DFT results

Compound & Space group & System & Functional & Remark & Result \\
\hline
Sr2Cu2MgO2S2 & #139 & - & MACE-MPA-0 (machine-learned potential) & - & lowest optical phonon at the zone centre (negative if imaginary) 49.01 cm⁻¹ \\
YInSiGeO7 & #1 & - & DFT (LDA) & doubtful: it includes the strain energy of another functional's geometry & formation energy -2.72 eV/atom \\
Ta4NbCN4 & P3m1 & - & DFT (LDA) & doubtful: it includes the strain energy of another functional's geometry & formation energy -1.32 eV/atom \\
Hf2TiSe3Te3 & #156 & +4.5% axial strain in the [11-20] direction & r²SCAN+D3(BJ) & - & mean transverse strain -0.901 % \\
CN & #58 & - & B3LYP & - & theoretical band gap 5.76 eV \\
Ta3CN2 & #38 & - & DFT-PBEsol & - & volume 11.5 Å³/atom \\
Cd3Al3Sb3SO2 & #8 & - & DFT-r2SCAN & - & density of states within about 0.4 eV of the Fermi level 0.114 states/eV per atom \\
Sn3Ge3S4Te2 & #8 & - & PET-OMAD-S (machine-learned potential) & - & formation energy -0.28 eV/atom \\
triclinic strontium magnesium molybdate & - & - & DFT-r2SCAN & without LO-TO splitting & highest zone-center phonon frequency 823 cm-1 \\
Pd2Al3Sn & Pn-3m & - & DFT-PBEsol & - & volume 18.2 Å³/atom \\
Cs2Mg2Au2SeS3 & #8 & - & DFT-r2SCAN & - & mean electronic relative permittivity 4.418; long-wavelength refractive index (mean over directions) 2.102 \\
HgV2O6 & C2/m & - & DFT-PBEsol & - & bulk modulus 30 GPa \\